Calculated properties

Zn2SrO3 [Immm]
functional: r2SCAN0
high-frequency relative permittivity: 3.66
lowest Γ-point optical vibrational wavenumber: 102 cm^-1
highest Γ-point phonon frequency including LO–TO splitting: 677 cm^-1

chalcopyrite GaCuTe2
functional: r2SCAN meta-GGA
high-frequency relative permittivity: 11.68
lowest Γ-point optical vibrational wavenumber: 60 cm^-1
highest Γ-point phonon frequency including LO–TO splitting: 215 cm^-1
Pekar factor 1/ε_∞ − 1/ε_0: 0.0117
experiment: electronic permittivity = 8 (298 K, from refractive index squared)

Ag2SiO3 [P2_12_12_1]
functional: r2SCAN meta-GGA
high-frequency relative permittivity: 4.34
lowest Γ-point optical vibrational wavenumber: 37 cm^-1
highest Γ-point phonon frequency including LO–TO splitting: 1031 cm^-1

BaCdO2 [Pnma]
functional: r2SCAN meta-GGA
high-frequency relative permittivity: 4.65
lowest Γ-point optical vibrational wavenumber: 51 cm^-1
highest Γ-point phonon frequency including LO–TO splitting: 483 cm^-1